## chalcopyrite copper aluminium ditelluride, point defect Cr_Al, 1 in 8
HSE06 results
remark: doubtful: it includes the strain energy of another functional's geometry
substitution energy E_sub: 1.4 eV

## B2 CoFe in Pm-3m, Al substituting for Co, 1 in 16
r2SCAN results
remark: doubtful: it includes the strain energy of another functional's geometry
substitution energy E_sub: 0.5 eV

## GaIn3Se4 in #187, point defect Sb_Se (site 1 of 4), 1 in 24
vdW-DF2 results
remark: doubtful: it includes the strain energy of another functional's geometry
substitution energy E_sub: 1.2 eV

## YScN2 in Pmm2, C substituting for N (site 6 of 8), 1 in 16
r2SCAN+D3(BJ) results
remark: doubtful: it includes the strain energy of another functional's geometry
substitution energy E_sub: 4.2 eV

## Zn4SSeTe2 in #160, point defect Hg_Zn (next to 3 S and 1 Te), 1 in 16
PBEsol results
substitution energy E_sub: 0.7 eV

## Al3PAs2 in #6, point defect C_P (site 1 of 2), 1 in 8
MACE-MPA-0+D3(BJ) (machine-learned potential) results
substitution energy E_sub: 2.1 eV

## W2Ta2Se7Te in #6, point defect Sc_Ta (next to 5 Se and 1 Te), 1 in 4
r2SCAN+rVV10 results
substitution energy E_sub: -0.5 eV

## Bi2IrSc4 in #15, point defect Pt_Ir, 1 in 4
HSE06 results
substitution energy E_sub: -0.5 eV

## Ga3CoSc in #221, point defect Li_Ga (14-fold site), 1 in 18
r2SCAN results
substitution energy E_sub: -0.3 eV

## W2SSe3 in #25, point defect P_Se (site 1 of 3), 1 in 12
SevenNet-l3i5+D3(BJ) (machine-learned potential) results
substitution energy E_sub: 0.4 eV

## Ga4In4As3Sb5 in #1, point defect P_As (site 2 of 2), 1 in 6
PET-OMat-S+D3(BJ) (machine-learned potential) results
substitution energy E_sub: 0.0 eV

## Y2Mg9Sr in #12, point defect Pb_Mg (site 2 of 3), 1 in 27
optB88-vdW results
remark: doubtful: it includes the strain energy of another functional's geometry
substitution energy E_sub: -0.4 eV

## ZrHfB4 in #191, point defect Ti_Zr, 1 in 4
HSE06 results
substitution energy E_sub: 0.3 eV

## ZnCu3Au4 in #12, point defect Cd_Cu (next to 8 Au and 4 Zn), 1 in 12
PET-OMat-S (machine-learned potential) results
substitution energy E_sub: 0.1 eV

## Y2PTe in #194, point defect Sc_Y, 1 in 16
HSE06 results
remark: doubtful: it includes the strain energy of another functional's geometry
substitution energy E_sub: 0.6 eV

## chalcopyrite-type zinc tin antimonide, vanadium replacing tin, 1 in 8
r2SCAN results
remark: doubtful
substitution energy E_sub: 1.0 eV